DFT results

PtPdGeSi in Pmn21, (100) surface, 7.2 Å film / PBEsol / ⟨d_NN⟩ 2.405 Å / vertical distance between the film's topmost and bottommost nuclei 5.490 Å / smallest interatomic separation 2.337 Å
Sn2GeSeTe2 in P3m1, neutral point defect Sn_Se, 24-atom supercell, referenced to the pure elements / PBE (remark: doubtful: it includes the strain energy of another functional's geometry) / formation energy 1.55 eV
HfPtSi in Pnma, neutral point defect Va_Hf, 24-atom supercell, referenced to the pure elements / LAK (remark: doubtful: it includes the strain energy of another functional's geometry) / formation energy 3.34 eV
bismuth oxyselenide in I4/mmm, (100) surface, 5.9 Å thick film / PET-MAD-S 1.6 (machine-learned potential) / E_surf 0.88 J m⁻²
YSn3 in Pm-3m, (111) surface, 8.0 Å thick film / r2SCAN+rVV10 / WF 4.01 eV
NaH in Fm-3m, Sn substituting for Na, 1 in 16 / PBEsol / total spin moment m_s of the cell 1 μ_B / largest local magnetic moment (spin contribution) 0.143 μ_B
In3Al4GaAs8 in Amm2 / PET-OMAD-S (machine-learned potential) / G_H 30.05 GPa / modulus of elasticity (Hill average) 77.47 GPa / ω_max(Γ) of the simulation cell 346.9 cm^-1 / ΔE_mix vs. Amm2 In3Ga5As8 and Amm2 In3Al5As8 0.092 meV atom⁻¹
PtPdGe2 in Pmc2_1, (010) surface, 6.1 Å thick film / PBEsol / ⟨d_NN⟩ 2.453 Å / vertical distance between the film's topmost and bottommost nuclei 4.732 Å / smallest interatomic separation 2.419 Å